Simulation summary

intermediate in the aqueous oxidation of the Si-C bond of Si(OH)2F-CH2SiH3 (a cluster model of SiC or SiCO) by H2SO5, 3 further explicit waters, etchant at 1 mol/L, its parts already together, multistep oxidation; at this point: adduct by ωB97M-V/SMD//B3LYP-D4 -> Si-C Wiberg bond order (bond to the leaving group) 0.74, intrinsic atomic orbital charge on the central Si 1.83 e, intrinsic atomic orbital charge on the leaving C -1.12 e
Si(OH)3-C6H5 in an aqueous medium, initial state, bond at the dash not yet attacked by ωB97M-V/SMD//B3LYP-D4 -> Si-C Wiberg bond order (bond to the leaving group) 0.75, intrinsic atomic orbital charge on the central Si 1.85 e, intrinsic atomic orbital charge on the leaving C -0.47 e, HOMO energy -9.452 eV, LUMO energy (may be a diffuse state) 0.695 eV
intermediate in the aqueous cleavage of the Si-C bond of Si(OSiH3)2(OH)-CH3 (a cluster model of a low-k organosilicate) by two HF, 3 further explicit waters, etchant at 1 mol/L, its parts already together, associative path; at this point: adduct by ωB97M-V/SMD//B3LYP-D4 -> Si-C Wiberg bond order (bond to the leaving group) 0.78, intrinsic atomic orbital charge on the central Si 1.82 e, intrinsic atomic orbital charge on the leaving C -0.92 e, Si-F Wiberg bond order (new bond) 0.48
first transition state in the aqueous cleavage of the Si-C bond of Si(OH)3-CF3 (a cluster model of a low-k film, as made or after a plasma) by HF2⁻, 3 further explicit waters, etchant at 1 mol/L, associative path; at this point: Si-F forms and H transfer by ωB97M-V/SMD//B3LYP-D4 -> Si-C Wiberg bond order (bond to the leaving group) 0.64, intrinsic atomic orbital charge on the central Si 1.76 e, intrinsic atomic orbital charge on the leaving C 0.56 e, Si-F Wiberg bond order (forming bond) 0.20